| crystal | space group | case | theory | remark | result |
|---|---|---|---|---|---|
| reaction Al(C2H5)* + H* → Al* + C2H6* on Al-terminated γ-TiAl(110) | - | - | r2SCAN+rVV10//rev-vdW-DF2 | this method puts whole depositions too far uphill; the slab's lower magnetic state isn't used | reaction energy at infinite separation of the adsorbed species 1.05 eV |
| adsorbate-free Si(100) with buckled Si-Si dimers in a p(2×2) arrangement | - | reacted NbCl5 (split into Cl2Nb (on Si) and 3 × Cl (on Si)), coverage 0.85 per nm² | r2SCAN on r2SCAN+rVV10 geometries | other products may be lower | change in the vacuum energy level from the adsorbate-free to the adsorbate-covered surface 0.28 eV |
| wurtzite AlN with Ca on 8.33% of the cation sites and V on 4.17% of the cation sites | - | stress-free, one quasi-random Al42Ca4V2N48 cell | DFT-LDA | not checked against measurements | a lattice parameter 3.148 Å; c-axis lattice constant 4.982 Å |
| Mo(110), with half a layer of O in threefold hollows (2×1) | - | C atom (bonded to 3 H and C) of intact adsorbed BuOH, coverage 0.89 per nm² | r2SCAN on r2SCAN+rVV10 geometries | - | ground-state QTAIM charge of C 0.03 e |
| gaseous F3NO | - | name: trifluoramine oxide | B2GP-PLYP-D3(BJ)//ωB97X-D3(BJ) | not checked against measurements; spin-contaminated | AEA 2.78 eV; E(neutral) − E(anion) at the anion's equilibrium geometry 5.89 eV |
| W(110)-(2×1)-O (0.5 ML, threefold hollow sites) | - | reaction BuSH → SBu* + H* (by S-H scission, with the H going to the surface's O; BuSH = butanethiol), 1.13 nm² cell | RPBE//r2SCAN+rVV10 | r2SCAN+rVV10 missed its lab check on barriers | transition-state energy relative to the adsorbed state 0.44 eV; saddle-point energy relative to the isolated reactants 0.47 eV |
| elementary step CH$_{3}$C(O)NC* + O* → CH$_{2}$C(O)NC* + OH* on Ru(10$\bar{1}$5) | - | - | RPBE//rev-vdW-DF2 | the barrier may be too low, as DFT didn't follow the whole path | activation energy relative to the separately adsorbed reactants 1.64 eV |
| m-hafnia | - | Ru at an interstitial site, charge +2, spin 1, about Ci symmetry, nucleus: Ru with 4 O at 2.00 Å and 2 Hf at 2.56 to 2.57 Å, part of the defect and with the most spin | PBEsol on HSE06 geometries | not checked against measurements; the ground state is unsure | ¹⁰¹Ru quadrupole coupling constant C$_{Q}$ 192 MHz |
| WSi2 | I4/mmm | C11b structure, under a constant hydrostatic tension of 2 GPa, in shear on (110) along [1-11], other stresses relaxed, stress and strain counted from the hydrostatic state | DFT (r2SCAN) | - | true (Cauchy) shear stress when sheared by 1.4% 2.82 GPa; true (Cauchy) shear stress when sheared by 3.5% 6.98 GPa; true (Cauchy) shear stress when sheared by 7% 13.5 GPa; true (Cauchy) shear stress when sheared by 10.5% 19.3 GPa; true (Cauchy) shear stress when sheared by 14% 23.8 GPa; true (Cauchy) shear stress when sheared by 17.5% 27.2 GPa |
| bare a-Al$_{2}$O$_{3}$ slab | - | ligand transfer O* + SiF4 → O-SiF3* + F*, which hands F to a top Al atom (originally bonded to 3 O), 1.11 nm² cell | r2SCAN+rVV10 | one patch of a glass that a learned potential made; the saddle may be that of another motion | r(F-Al) at the TS, bond formed 1.71 Å; r(Si-O) at the TS, bond formed 1.65 Å; silicon-fluorine distance in the transition-state geometry, for the bond that breaks 2.20 Å; lower bound on the imaginary frequency of the first-order saddle point 76 1/cm |
| 1L-MoS$_{2}$ | - | one impact of a neutral 25 eV Xe atom, incident along the normal, on a line that passes 1.44 Å from S at the top and 1.89 Å from S at the top, slab at 0 K | r2SCAN molecular dynamics | one trajectory, not a mean | Xe projectile depth at deepest penetration (from the topmost host atom, positive downward) -0.10 Å; closest approach d$_{min}$ of the incident particle to any Mo atom 2.56 Å; closest approach d$_{min}$ of the incident particle to any S atom 2.23 Å; maximum recoil energy of any S target atom 1.53 eV; maximum recoil energy of any Mo target atom 2.81 eV |
| Y2Au2Sn | P42/mnm | r2SCAN structure | r2SCAN+SOC + Boltzmann transport with a constant mean free path | the same calculation in r2SCAN missed its lab check; so anisotropic that a polycrystal's value can lie far from the mean | apparent carrier concentration from the magnitude of the mean Hall coefficient at 295 K 1.72 ×10²² cm⁻³; 295 K Hall mobility per nm of MFP 1.20 cm² V⁻¹ s⁻¹ |